Task: estimate the HSE06@PBE result for the (110) surface of GeSiO4 [C2221] (15.2 Å film).
Answer: IP 9.6 eV

Q: What does WC give for hafnium titanate(100) surface [No. 12] (thickness t = 18.1 Å)?
A: The IP is 7.0 eV.

Q: What does hybrid DFT (HSE06) give for Nb2S5(010) surface [No. 59] (thickness t = 7.5 Å) (remark: doubtful: the step to a band edge, which was taken from another method's bands, may not hold here)?
A: The computed bandgap is 0.2 eV.

Task: estimate the DFT-LDA result for HfTiGe2(010) surface [No. 38] (thickness t = 5.7 Å).
Answer: electronic DOS in a window of about ±0.2 eV centered on the Fermi energy 0.888 states/eV per atom

Task: estimate the DFT (PBEsol) result for niobium pentoxide(010) surface [No. 59] (thickness t = 6.4 Å).
Answer: EA 4.0 eV
In experiments on Nb2O5 (phase not stated), the electron affinity is 4.33 eV.

Task: estimate the PBE+D3(BJ) result for As substituting for Se in MoTaS3Se [P3m1] (1 in 4).
Answer: unit cell dimension a 3.261 Å, c-axis lattice parameter 12.03 Å, mean dopant–neighbour distance over the 3 closest atoms 2.565 Å and volume change per atom -0.790 %

Task: estimate the DFT (r2SCAN) result for tantalum digermanide [No. 153].
Answer: electronic DOS in a window of about ±0.4 eV centered on the Fermi energy 0.303 states/eV per atom

Q: What does DFT (PBEsol) give for the (001) surface of CaMgSi [Pnma] (12.4 Å film)?
A: The surface energy is 1.0 J m⁻².

Q: What does hybrid DFT (HSE06) give for GeBiSbTe4 [R3m]?
A: The computed direct gap Eg,dir is 0.846 eV.
Experiment gives GeBiSbTe4 (trigonal, R-3m) a band gap of 0.2 eV.

Task: estimate the Stillinger-Weber (force field) result for Cd4HgSSe4 [No. 160].
Answer: bulk elastic modulus 55 GPa

Task: estimate the DFT (PBE) result for Mo substituting for Nb in LuNbSe4 [P-6m2] (under -1% of biaxial strain in the (0001) plane, 1 in 4) (remark: doubtful: it includes the strain energy of another functional's geometry).
Answer: substitutional energy 0.8 eV

Task: estimate the DFT (PBE) result for Br substituting for Cl in LuBi2O4Cl [P4/mmm] (1 in 4).
Answer: unit cell dimension a 3.860 Å, c-axis lattice parameter 9.113 Å, mean dopant–neighbour distance over the 20 closest atoms 3.645 Å and volume change per atom 1.048 %

Q: What does DFT (PBE) give for lutetium nickel borocarbide(100) surface [No. 139] (thickness t = 5.1 Å)?
A: The electronic DOS in a window of about ±0.2 eV centered on the Fermi energy is 0.523 states/eV per atom.

Q: What does DFT-LDA give for ScCu2GaO4(11-20) surface [No. 164] (thickness t = 7.7 Å) (remark: doubtful: it includes the strain energy of another functional's geometry)?
A: The surface energy is 1.2 J m⁻².

Task: estimate the r2SCAN+rVV10 result for MnCrAl2O4Cl4 [No. 42].
Answer: magnetization M 0.6 μB/atom

Task: estimate the MEAM (force field) result for FeCo4(100) surface [No. 12] (thickness t = 7.1 Å).
Answer: surface energy 2.1 J m⁻²

Task: estimate the DFT (PBEsol) result for a Ti-on-Ta substitution (site 2 of 2) in NaLiTa2O6 [No. 146] (site fraction 1/8).
Answer: largest atomic spin magnetic moment 0.124 Bohr magnetons

Task: estimate the DFT (PBE) result for RhCuAl4 [No. 97].
Answer: unit cell dimension a 6.028 Å and c-axis lattice parameter 5.053 Å

Q: What does DFT (PBEsol) give for InGa4 [P4/nbm]?
A: The unit cell dimension a is 5.678 Å, the c-axis lattice parameter is 6.298 Å, the calculated density is 6.439 g/cc, the mean nearest-neighbor separation is 2.707 Å and the shortest interatomic distance d_min is 2.662 Å.

Task: estimate the PET-OMat-S (machine-learned potential) result for AuCu2AsSe4 [P-42m].
Answer: cell volume per atom 24 Å³/atom

Q: What does rev-vdW-DF2 give for a two-dimensional crystal of PbPTe3 [No. 148] (2L)?
A: The IP is 5.2 eV.

Q: What does DFT (PBEsol) give for Fe4Ni(110) surface [No. 87] (thickness t = 13.3 Å)?
A: The magnetization M is 2.3 μB/atom.

Task: estimate the MACE-MPA-0+D3(BJ) (machine-learned potential) result for a neutral Br-on-Cl antisite in LiBiCl2Br2 [Cmmm] (24-atom cell, from the pure elements).
Answer: formation enthalpy 0.3 eV

Q: What does HSE06@PBE give for the (001) surface of LiI [Fm-3m] (14.8 Å film)?
A: The computed bandgap is 5.2 eV.
In the lab, bulk LiI (rock salt, Fm-3m) shows a band gap of 6.1 eV (mostly low-temperature values).

Q: What does vdW-DF-cx give for the (110) surface of AgPS3 [C2/m] (17.0 Å film)?
A: The IP is 5.6 eV.

Task: estimate the DFT (PBE) result for a Bi-on-Te substitution in HgZnTe2 [No. 115] (25% Bi-doped).
Answer: c-axis lattice parameter 6.703 Å, mean dopant–neighbour distance over the 4 closest atoms 2.812 Å and volume change per atom 1.439 %

Q: What does DFT (PBEsol) give for PbSi3O8 [No. 5]?
A: The unit cell dimension a is 7.055 Å, the b-axis lattice constant is 7.019 Å and the c-axis lattice parameter is 7.363 Å.

Q: What does DFT (PBEsol) give for the (100) surface of La2Ni2In [P4/mbm] (15.0 Å film)?
A: The electronic DOS in a window of about ±0.2 eV centered on the Fermi energy is 0.743 states/eV per atom.

Task: estimate the PBE+D3(BJ) result for a two-dimensional crystal of BiSbTe3 [No. 160] (3L).
Answer: mean nearest-neighbor separation 3.053 Å, thickness d from the bottommost to the topmost atom 27.64 Å and mean interlayer distance 10.09 Å

Q: What does WC give for a slab model of the (100) surface of NiCu (≈8-Å-thick layer, film plane {111} in the underlying cubic frame)?
A: The magnetization M is 0.1 μB/atom.

Q: What does PBE+D3(BJ) give for a (110)-oriented surface of orthorhombic tridymite (silica) [No. 20] (thickness t = 13.2 Å)?
A: The EA is 4.9 eV.
In experiments on SiO2 (amorphous), the electron affinity is 0.9 eV (300 K, approximate).

Task: estimate the DFT (PBE) result for a sheet of TaMoS4 [Pmmn] (2 layers).
Answer: electronic DOS in a window of about ±0.2 eV centered on the Fermi energy 0.422 states/eV per atom